DFT results

formula & case & method & transition-state interatomic distance of the Ge–Si bond made in the reaction [Å] & transition-state interatomic distance of the Cl–Si bond made in the reaction [Å] & d(Ge–Cl) at the TS (bond cleaved) [Å] & lower bound on the imaginary mode frequency at the first-order saddle point [1/cm] \\
\hline
otherwise H-terminated Si(001)-(2×1) & reaction GeH3Cl(g) → GeH3* + Cl* (dissociative adsorption) at neighbouring atoms of two dimers in one row (bare Si and bare Si), lateral cell area of 2.36 nm² & r²SCAN+rVV10 & 3.23 & 2.26 & 2.41 & 198 \\